{"formula": "YCoGe", "sg": "P63/mmc", "xc": "MACE-MPA-0 (machine-learned potential)", "bulk modulus [GPa]": 90}
{"formula": "MnIn", "sg": "P4/mmm", "xc": "r2SCAN", "bulk modulus [GPa]": 54}
{"formula": "Sc3CoGa3Ge2", "sg": "P-62m", "xc": "MACE-MPA-0 (machine-learned potential)", "bulk modulus [GPa]": 99}
{"formula": "Fe4CoPt3", "sg": "P4/mmm", "xc": "EAM (force field)", "bulk modulus [GPa]": 161}
{"formula": "Fe5CoRh2", "sg": "P4/mmm", "xc": "PBEsol", "bulk modulus [GPa]": 217}
{"formula": "Li2YbYF8", "sg": "I-4", "xc": "SevenNet-0 (machine-learned potential)", "bulk modulus [GPa]": 78}
{"formula": "Ag5Cu2Au", "sg": "P1", "xc": "EAM (force field)", "bulk modulus [GPa]": 116}
{"formula": "LaEuNi2O6", "sg": "P4/mmm", "xc": "MACE-MPA-0 (machine-learned potential)", "bulk modulus [GPa]": 158}
{"formula": "Zr2Te", "sg": "P63/mmc", "xc": "r2SCAN", "bulk modulus [GPa]": 96}
{"formula": "ScOF", "sg": "R-3m", "xc": "SevenNet-0 (machine-learned potential)", "bulk modulus [GPa]": 130}
{"formula": "Ag2B2SSe3", "sg": "C2", "case": "C2-ordered, unlike-pair fraction 33%", "xc": "PET-OMat-S (machine-learned potential)", "bulk modulus [GPa]": 76}
{"formula": "Sc2InTe", "sg": "R3m", "xc": "PET-OMAD-S (machine-learned potential)", "bulk modulus [GPa]": 64}
{"formula": "Zr3SnN", "sg": "Cmcm", "case": "in the Ti3SnN lattice", "xc": "r2SCAN", "bulk modulus [GPa]": 320}
{"formula": "Ta4W5", "sg": "C2/m", "xc": "PET-OMat-S (machine-learned potential)", "bulk modulus [GPa]": 243}
{"formula": "PdAuBi2", "sg": "P-3m1", "case": "pressure: 2 GPa", "xc": "PBEsol", "bulk modulus [GPa]": 106}
{"formula": "Pt2PdFe3", "sg": "P3m1", "xc": "r2SCAN", "bulk modulus [GPa]": 202}
{"formula": "MgCoGa", "sg": "P4/nmm", "xc": "PBEsol", "bulk modulus [GPa]": 82}
{"formula": "Ni2Pt", "sg": "P-3m1", "xc": "PBEsol", "bulk modulus [GPa]": 242}
{"formula": "Pd7Pb", "sg": "Fm-3m", "xc": "GFN1-xTB (tight binding)", "bulk modulus [GPa]": 142}
{"formula": "LiScNiSi", "sg": "F-43m", "xc": "HSE06", "bulk modulus [GPa]": 118}
{"formula": "InAl3AsSb3", "sg": "R3m", "xc": "SevenNet-l3i5 (machine-learned potential)", "bulk modulus [GPa]": 49}
{"formula": "HfTaW2C4", "sg": "C2/m", "xc": "PET-OMat-S (machine-learned potential)", "bulk modulus [GPa]": 308}
{"formula": "Y2CoCrO6", "sg": "R-3", "xc": "PBEsol", "bulk modulus [GPa]": 209}
{"formula": "AsAt3", "sg": "R-3", "xc": "vdW-DF2", "bulk modulus [GPa]": 8}